With HSE, we obtain for Ba on Hf's site in amorphous HfO2 (remark: this method missed its lab check; a learned potential made the glass) a trap level σ over sites (vertical transition -1 → -2, energies from E_v) of 0.45 eV and a trap level σ over sites (vertical transition -2 → -1, energies from E_v) of 0.14 eV.